Computed values

orthorhombic LiZn2ReN4 [Pmn2_1] | DFT (PBE) | atomic volume: 12.4 Å^3/atom